the Y₃Cu₂Zn₄(001) surface [#12] (t_film = 7.6 Å) was studied in HSE03, where its electron work function equals 3.62 eV.
The neutral In vacancy (V_In) (9-fold site) in In₅Ga₂Sn₄ [#12] (33-atom supercell, elemental reference states) was studied in DFT (LDA) (remark: doubtful: it includes the strain energy of another functional's geometry), where its E_form equals 0.63 eV.
A Ti atom occupying a Zr lattice site (Ti_Zr) (next to 6 Al, 7 Au and 1 Ni) in Zr₂NiAu₃Al₂ [#156] (25% Ti doping) was studied in r2SCAN+rVV10, where its DOS within ~0.4 eV of EF equals 0.492 states/eV per atom.
Within DFT-PBEsol, the nickel(110) surface [#225] (t_film = 4.9 Å) is found to have an electron work function of 4.57 eV. In the lab, it shows a work function of 5.04 eV (fcc, single crystal, (110) face, photoemission).
A Na atom occupying a Cu lattice site (Na_Cu) in stannite-type Cu₂CdSnTe₄ (on 1 of 8 sublattice sites) was studied in HSE12s (remark: doubtful), where its calculated largest gap near EF equals 0.904 eV.
The (110) surface of Pt5In2 [Cccm] (11.9 Å film) was studied in DFT-PBEsol, where its calculated band gap equals 0.00 eV.
Within r2SCAN+D3(BJ), the neutral P vacancy (V_P) (next to 4 Ga) in ordered Ga₀.₇₅Al₀.₂₅P [#24] (supercell of 32 atoms) is found to have a highest spin magnetic moment among all atomic sites of 0.075 Bohr magnetons.
SnPb₄Se₅S [#12] was studied in PET-MAD-S 1.6 (machine-learned potential), where its E_form equals -0.51 eV/atom.
Within DFT-HSE06, the (101) surface of Zr4GaSi [P4/mcc] (6.2 Å film) (remark: doubtful: it includes the strain energy of another functional's geometry) is found to have a specific surface energy of 1.99 J/m2.
Within N12, ordered Zr₀.₅Hf₀.₅O₂ [#88] is found to have a cell volume per atom of 10.9 Å³/atom.
Within DFT-r2SCAN, the Sc₄AsTe₃(100) surface [#139] (t_film = 5.7 Å) is found to have a specific surface energy of 0.36 J/m2.
Within EV93, In₂Al₅As₆Sb [#8] is found to have a calculated highest occupied to lowest unoccupied eigenvalue gap of 0.158 eV.
Within DFT (LDA), a neutral Cr-on-As antisite (Cr_As) in Cr₃CAs [#63] (supercell of 30 atoms) (remark: not the ground state) is found to have a DOS within ~0.4 eV of EF of 0.975 states/eV per atom, a degree of spin polarisation around EF of 3.09 %, a net μ_spin per cell of 3.342 Bohr magnetons and a highest spin magnetic moment among all atomic sites of 1.176 Bohr magnetons.
the Ti₃CrRu₄(110) surface [#123] (t_film = 8.6 Å) was studied in DFT-PBEsol, where its specific surface energy equals 2.72 J/m2.
Ba₃LaS₄ [#13] was studied in vdW-DF2, where its DOS within ~0.4 eV of EF equals 0.350 states/eV per atom.
Within DFT-r2SCAN, Ba substituting for Ti in Ti2InN [P63/mmc] (1 in 16) is found to have a DOS within ~0.4 eV of EF of 0.547 states/eV per atom.